{"compound": "Mg3ZnO4(110) surface", "space_group": "P4/mmm", "system": "6.3 Å thin film", "method": "DFT (PBEsol)", "surface energy σ [J m-2]": 0.94}
{"compound": "MgSn2O5", "space_group": "Cmcm", "system": "(001) surface, 5.1 Å film", "method": "MACE-MPA-0 (machine-learned potential)", "surface energy σ [J m-2]": 1.68}
{"compound": "In5P3As2(100) surface", "space_group": "I-4m2", "system": "4.3 Å thin film", "method": "PET-OMat-S (machine-learned potential)", "surface energy σ [J m-2]": 0.42}
{"compound": "yttrium niobate(100) surface", "space_group": "P2_1", "system": "15.3 Å thin film", "method": "DFT (r2SCAN)", "surface energy σ [J m-2]": 1.10}
{"compound": "CoPdSi2(010) surface", "space_group": "P2_1/m", "system": "9.9 Å thin film", "method": "AM05", "remark": "doubtful: it includes the strain energy of another functional's geometry", "surface energy σ [J m-2]": 1.92}
{"compound": "TiVO4(100) surface", "space_group": "Cmmm", "system": "12.8 Å thin film", "method": "r²SCAN+D3(BJ)-ATM", "remark": "doubtful: it includes the strain energy of another functional's geometry", "surface energy σ [J m-2]": 0.40}
{"compound": "LiAsSe2", "space_group": "Cc", "system": "(010) surface, 5.4 Å film", "method": "DFT (PBE)", "remark": "doubtful: it includes the strain energy of another functional's geometry", "surface energy σ [J m-2]": 0.12}
{"compound": "Hg2SeTe(11-20) surface", "space_group": "R3m", "system": "6.7 Å thin film", "method": "DFT (PBEsol)", "surface energy σ [J m-2]": 0.20}
{"compound": "PtAuSn8(100) surface", "space_group": "C222", "system": "6.4 Å thin film", "method": "DFT (r2SCAN)", "remark": "doubtful: it includes the strain energy of another functional's geometry", "surface energy σ [J m-2]": 0.48}
{"compound": "ScNbSi2", "space_group": "Pmn21", "system": "(010) surface, 6.9 Å film", "method": "DFT (PBE)", "surface energy σ [J m-2]": 1.80}
{"compound": "2H-copper indium oxide(11-20) surface", "system": "6.6 Å thin film", "method": "SevenNet-0+D3(BJ) (machine-learned potential)", "surface energy σ [J m-2]": 0.99}
{"compound": "CaBi2(001) surface", "space_group": "Cmcm", "system": "9.0 Å thin film", "method": "DFT (PBEsol)", "surface energy σ [J m-2]": 0.59}
{"compound": "antifluorite sodium oxide(111) surface", "system": "16.0 Å thin film", "method": "DFT (LDA)", "remark": "doubtful: it includes the strain energy of another functional's geometry", "surface energy σ [J m-2]": 0.48}
{"compound": "orthorhombic NiGe", "space_group": "Pnma", "system": "(010) surface, 5.2 Å film", "method": "SevenNet-l3i5 (machine-learned potential)", "surface energy σ [J m-2]": 1.16}
{"compound": "TiMoC2(11-20) surface", "space_group": "R-3m", "system": "6.1 Å thin film", "method": "WC", "remark": "doubtful: it includes the strain energy of another functional's geometry", "surface energy σ [J m-2]": 3.31}
{"compound": "HfTaC2", "space_group": "R-3m", "system": "(10-10) surface, 3.7 Å film", "method": "DFT (PBE)", "remark": "doubtful: it includes the strain energy of another functional's geometry", "surface energy σ [J m-2]": 3.02}
{"compound": "CdBiS2Br(010) surface", "space_group": "C2/m", "system": "8.0 Å thin film", "method": "DFT (r2SCAN)", "surface energy σ [J m-2]": 0.34}
{"compound": "Ru", "space_group": "Fm-3m", "system": "(111) surface, 13.2 Å film", "method": "DFT (LDA)", "remark": "doubtful: it includes the strain energy of another functional's geometry", "surface energy σ [J m-2]": 2.88}
{"compound": "Ag3Sb(100) surface", "space_group": "Pmmn", "system": "7.2 Å thin film", "method": "DFT (PBEsol)", "surface energy σ [J m-2]": 0.66}
{"compound": "Zr2Rh", "space_group": "I4/mcm", "system": "(101) surface, 4.2 Å film", "method": "WC", "remark": "doubtful: it includes the strain energy of another functional's geometry", "surface energy σ [J m-2]": 1.99}
{"compound": "ZrVNi4(100) surface", "space_group": "C2/m", "system": "15.5 Å thin film", "method": "DFT (PBEsol)", "surface energy σ [J m-2]": 2.38}
{"compound": "Mg3Se2S(010) surface", "space_group": "Cmc2_1", "system": "7.2 Å thin film", "method": "DFT (PBEsol)", "surface energy σ [J m-2]": 0.49}
{"compound": "hcp yttrium(11-20) surface", "system": "7.2 Å thin film", "method": "PET-MAD-S 1.6 (machine-learned potential)", "surface energy σ [J m-2]": 1.13}
{"compound": "MnP-type chromium phosphide(100) surface", "space_group": "Pnma", "system": "8.0 Å thin film", "method": "DFT (PBEsol)", "remark": "doubtful: it includes the strain energy of another functional's geometry", "surface energy σ [J m-2]": 2.90}
{"compound": "YTaC2", "space_group": "R-3m", "system": "(11-20) surface, 9.7 Å film", "method": "PET-OMat-S (machine-learned potential)", "surface energy σ [J m-2]": 2.16}
{"compound": "CoAg", "space_group": "R-3m", "system": "(11-20) surface, 5.4 Å film", "method": "PET-OMat-S (machine-learned potential)", "surface energy σ [J m-2]": 1.09}
{"compound": "marcasite-type ruthenium diantimonide(010) surface", "system": "13.3 Å thin film", "method": "DFT (PBEsol)", "surface energy σ [J m-2]": 1.34}
{"compound": "silica(110) surface", "space_group": "I-4", "system": "12.5 Å thin film", "method": "DFT (PBE)", "surface energy σ [J m-2]": 1.57, "experiment": "SiO2 (phase not stated): mean surface energy = 0.3 J/m²"}
{"compound": "δ-rubidium lead iodide(010) surface", "system": "9.5 Å thin film", "method": "PET-OMat-S (machine-learned potential)", "surface energy σ [J m-2]": 0.11}
{"compound": "GeZrO4(100) surface", "space_group": "Cmmm", "system": "13.1 Å thin film", "method": "rigid-ion Morse (force field)", "surface energy σ [J m-2]": 2.29}
{"compound": "full-Heusler NbFe2Al", "space_group": "Fm-3m", "system": "(110) surface, 8.4 Å film", "method": "DFT (PBEsol)", "remark": "doubtful: it includes the strain energy of another functional's geometry", "surface energy σ [J m-2]": 2.91}
{"compound": "HgZrS3(11-20) surface", "space_group": "R-3c", "system": "13.2 Å thin film", "method": "DFT (PBEsol)", "surface energy σ [J m-2]": 0.48}